Calculated properties

When the etch step (*Si)(*SiH)SiF2 + HF(g) → (*Si)SiF3 + *SiH2 (HF breaking the Si-Si chain bond; once the site has reacted with 1 HF) on (110) surface of silicon with every outermost atom terminated by a single hydrogen atom (1.25 nm² cell) is calculated with r2SCAN+rVV10, the change in the cell's outward dipole (at the transition state, from the surface before the step) is -0.05 e Å, the Hirshfeld charge of the reacting F atom (at the transition state) is -0.11 e, the Hirshfeld charge of the reacting H atom (at the transition state) is 0.07 e and the change in the cell's outward dipole (with the products adsorbed, from the surface before the step) is -0.10 e Å.
We ran r2SCAN ΔSCF on r2SCAN+rVV10 geometries on a C atom (bonded to 2 H and 2 C; one of 2 alike) of intact adsorbed Ru(EtCp)2 on uncovered (110) face of molybdenum (coverage 0.89 per nm²) (remark: not checked against measurements; partly dissociated, with a bond stretched by over 18%) and found that its core-level C 1s binding-energy shift (relative to C bonded to 2 H and 2 C in gaseous Ru(EtCp)2, after adding the adsorbate-free surface's work function) is -0.30 eV, its initial-state part of the C 1s shift (relative to C bonded to 2 H and 2 C in gaseous Ru(EtCp)2, after adding the adsorbate-free surface's work function) is 1.52 eV and its final-state (screening) part of the C 1s shift (relative to C bonded to 2 H and 2 C in gaseous Ru(EtCp)2, after adding the adsorbate-free surface's work function) is -1.82 eV.
When SiCl(CH3)2* → Si(CH3)2* + Cl* on Co(0001) is calculated with harmonic transition-state theory on r2SCAN+rVV10//rev-vdW-DF2 (remark: the same calculation in rev-vdW-DF2 missed its lab check on barriers), the log10 of the forward rate constant in s⁻¹ (200 °C) is 12.6, the log10 of the forward rate constant in s⁻¹ (300 °C) is 12.6, the log10 of the forward rate constant in s⁻¹ (400 °C) is 12.5 and the log10 of the backward rate constant in s⁻¹ (300 °C, per site at unit coverages) is 7.7.
When randomly distributed Ge_Si substitutional defects in nickel disilicide in Fm-3m (5.8 per 100 lattice sites, or 9% of the Si sites) is calculated with DFT (PBEsol), the density of states at the Fermi level is 0.32 states/(eV atom).
When the reaction Ru(EtCp)(dmpd)* + H* → Ru(dmpd)* + EtCpH* on Ru(0001) precovered with 5.0 H per nm² (1.59 nm² cell, EtCpH: 1-ethylcyclopentadiene, dmpd: 2,4-dimethylpentadienyl) is calculated with harmonic transition-state theory on rev-vdW-DF2 (remark: this method missed its lab check on clean surfaces' barriers; the search may have missed a lower arrangement of the layer; the path may rise further; only an estimate, as no saddle converged; may be too fast, as any rise to the separated fragments isn't counted), the log10 of the forward rate constant in s⁻¹ (200 °C, per site at unit coverages) is 0.6, the log10 of the forward rate constant in s⁻¹ (300 °C, per site at unit coverages) is 2.8 and the log10 of the forward rate constant in s⁻¹ (400 °C, per site at unit coverages) is 4.3.
We ran harmonic transition-state theory on optB88-vdW//rev-vdW-DF2 on cyclo[CCCHCHCCHCHCH]_ad → CCHCHCHCCHCHC_ad on the (111) surface of Rh (remark: the same calculation in rev-vdW-DF2 missed its lab check on barriers) and found that its log10 of the forward rate constant in s⁻¹ (200 °C) is 2.5, its log10 of the forward rate constant in s⁻¹ (300 °C) is 4.4, its log10 of the forward rate constant in s⁻¹ (400 °C) is 5.7 and its log10 of the backward rate constant in s⁻¹ (300 °C) is -0.2.
We ran ωB97M-V//ωB97X-D3(BJ) on the gas-phase dissociation PHF⁻ → PH⁻ + F (remark: not checked against measurements) and found that its dissociation energy at 0 K is 4.80 eV.
We ran B2GP-PLYP-D3(BJ)//ωB97X-D3(BJ) on the gas-phase dissociative electron attachment e⁻ + Ga(EtCp)Me → GaMe + EtCp⁻ (remark: not checked against measurements) and found that its thermochemical threshold energy at 0 K is -0.43 eV.